Within HSE06 on r²SCAN+rVV10 geometries, a free-standing (100) film of 6 cation layers cut from antipolar orthorhombic (Pbca) ZrO2 (indexed on a 10.1 × 5.3 × 5.1 Å cell, with 2 × (O replaced by 2 F) on each face per 27 Å² cell) (remark: not checked against measurements; the k-mesh can miss a band edge) is found to have an ionisation energy (mean of both faces) of 8.60 eV, an electron affinity (mean of both faces) of 3.28 eV and a calculated band gap (counting any surface states) of 5.32 eV.
a free-standing (110) film of 8 cation layers cut from monoclinic (P21/c) Hf0.5Zr0.5O2 (Hf and Zr in alternate planes, 2×1 cell, bare) was studied in r²SCAN+rVV10 (remark: the same calculation in HSE06 missed its lab check; the k-mesh can miss a band edge), where its ionisation energy (from the bulk band edge, face with the higher vacuum level) equals 6.16 eV and its ionisation energy (from the bulk band edge, face with the lower vacuum level) equals 6.11 eV.
Within r²SCAN+rVV10, an unsupported (001) nanosheet comprising 2 cationic layers of t-HfO2 (P42/nmc) (Miller indices referred to a 3.6 × 3.6 × 5.2 Å cell, clean surface, symmetry-constrained) (remark: not checked against measurements; keeps its phase only while its symmetry is held; the k-mesh can miss a band edge) is found to have an ionisation energy (mean of both faces) of 7.70 eV, an electron affinity (mean of both faces) of 3.20 eV and a calculated band gap (counting any surface states) of 4.50 eV.
an unsupported (01-12) slab of corundum-type α-Ga2O3 (space group R-3c) containing 8 cation layers (indices in the a, b, c = 5.0, 5.0, 13.4 Å setting, adsorbate-free) was studied in r²SCAN+rVV10 (remark: the same calculation in HSE06 missed its lab check; the k-mesh can miss a band edge), where its ionisation energy (from the bulk band edge, mean of both faces) equals 7.30 eV.